First-principles data

Compound  Space group  Case  Functional  Remark  Result
the aqueous cleavage of the Zr-O bond of Zr(OSiH3)2(OH)-OSiH3 (a cluster model of a silicate of Zr) by HF with H3O⁺  -  3 further explicit waters, etchant at 1 mol/L, its parts already together, a path on which the metal first binds the new group  LC-ωPBE-D3(BJ)/SMD//B3LYP-D4  this method missed its lab check; the change with temperature is unreliable; the metal has fewer neighbors than in many solids, so may react far more easily than its film; the metal may hold too few waters; ωB97M-V's barriers on metals are below measured ones; forms with a further bridge, which can be much lower, were left out  common logarithm of the transition-state theory (TST) rate per bond per second with 1 molar pre-associated etchant at 80 °C 7.6
baddeleyite-type hafnium oxide  -  Li interstitial defect adjacent to Lu replacing Hf (Liᵢ–Lu_Hf), in its lowest form at each charge  HSEsol  not checked against measurements  (+/0) donor level above the valence band 0.22 eV; rate of change with pressure of E_T − E_V for the (+1/0) level 2 meV/GPa; pressure coefficient of the (+1/0) transition level relative to the conduction band, as depth below the CBM 9 meV/GPa
Ru(acac)2(CO)2 adsorbed on Al-terminated RuAl(100) precovered with 4.3 C2H5 per nm²  -  1.61 nm² cell, acac: acetylacetonate  rev-vdW-DF2  -  shortest O–Al bond length between adsorbate and surface 1.85 angstrom; shortest C–Al bond length between adsorbate and surface 2.42 angstrom; longest carbon-carbon bond length in the adsorbate 1.50 angstrom; maximum C-O bond length within the adsorbate 1.41 angstrom; maximum Ru-C bond length within the adsorbate 2.44 angstrom; adsorbate Ru–O bond length 2.16 angstrom
rutile SnO2  P42/mnm  Ga on Sn's site next to interstitial H, charge +1, spin 1/2, about C1 symmetry, nucleus: Sn with 6 O at 2.06 to 2.08 Å, 4.67 Å from the atom with the most spin  DD-PBE0 on HSE06 geometries  the isotropic part lacks core polarization  isotropic ¹¹⁹Sn hyperfine coupling constant A_iso 13.3 MHz; anisotropic part (A∥ − a)/2 of the ¹¹⁹Sn hyperfine interaction 0.38 MHz
amorphous mixed oxide of indium, gallium and zinc in the atomic proportions 1:3:2  -  O atom (bonded to 3 Ga and 1 Zn; 3.87 Å from the defect) at interstitial H (charge +1; as a hydroxyl; nearest metals Zn at 2.2 Å, Zn at 2.4 Å, In at 2.6 Å, Zn at 2.6 Å and Ga at 2.9 Å)  LAK on r²SCAN geometries  such values missed their lab check; a learned potential made the glass  ¹⁷O quadrupole coupling constant (C_Q) -2.12 MHz
the reaction H2O2* → 2 OH* on Mo(110) precovered with 2.3 (EtCp) per nm²  -  1.75 nm² cell  harmonic transition-state theory on RPBE//rev-vdW-DF2  no saddle, as the path falls straight to the products  log₁₀(k_−1/s⁻¹), reverse step, per site with θ = 1 for each reacting adsorbate, T = 300 °C -29.1
In_4/TiO₂(110) (rutile, clean surface)  -  lowest heaped or upright form  r²SCAN+rVV10  depends on the slab's thickness  min. d(In–In), intracluster 3.05 angstrom; shortest distance to a surface O atom 2.12 angstrom; total Bader charge of the cluster 2.82 e; sum of the Hirshfeld spin moments of the cluster atoms 0.0 μ_B; cluster/support interaction energy with the isolated cluster kept at its adsorbed geometry (positive for attraction) 4.63 eV
gaseous AlCl2(iPr-amd)  -  name: dichloro(N,N'-diisopropylacetamidinato)aluminium  r²SCAN-D4//ωB97X-D3(BJ)  not checked against measurements; the ion is at best metastable  anion VDE 1.19 eV